Computed values

an O vacancy with added N near the interface of amorphous HfO2 on amorphous In3GaZn2O8, 2.9 Å into the amorphous In3GaZn2O8 from interface 1 by HISS (remark: one site in one model; shallow levels aren't counted; the passivant doesn't stay bonded at the defect; includes a wider rearrangement of the stack; a more oxidized form may be more stable; its depth differs with its charge) → stable charge state at the a-In3GaZn2O8 VBM 5 e
N on O's site near the interface of amorphous Al2O3 on amorphous In3GaZn2O8, 2.4 Å into the amorphous In3GaZn2O8 from interface 1 by HSE06 (remark: one site in one model; shallow levels aren't counted; includes a wider rearrangement of the stack; a more oxidized form may be more stable; its depth differs with its charge) → stable charge state at the a-In3GaZn2O8 VBM 5 e, stable charge state at the CBM of amorphous In3GaZn2O8 -1 e